- monoclinic ZrO2, Cl–La defect pair (Cl_O–La_Zr), charge -1, spin 1/2, on the O site with 3 Zr at a mean 2.09 Å, about C1 symmetry, nucleus: Zr with 6 O at 2.05 to 2.30 Å and 1 Cl at 2.49 Å, with the most spin: DFT-HSE06 (remark: hardly checked against measurements for such a metal; much of the isotropic part may be the PAW potential's error; the isotropic part is numerically unsure by about 3 MHz; the orbital term is left out, and may be large; the isotropic part lacks core polarization) ⁹¹Zr Fermi contact term A_iso 62.1 MHz